Computed values

r²SCAN gives AgMg2InS4 [Cm] a V/N of 24 A^3/atom.
r2SCAN, of the electrons alone, at long wavelengths gives LiBI4 [I-4] a n_max − n_min of 0.040 and a refractive index of 1.929.
r²SCAN gives Ca2ZnH6 [Fm-3m, cubic] a V/N of 10 A^3/atom.
r²SCAN predicts that Nd3Te4 [I4/mmm, tetragonal] has a formation energy of -1.7 eV per atom.